- Ga2Mg5 (Ibam, orthorhombic): r2SCAN width of the hyperbolic energy window 0.00 eV, CIE 1976 a,b chroma 2, lightness index L* 90, a* value 1, CIELAB yellow-blue coordinate b* -1, minimum plasma frequency over polarization directions 4.99 eV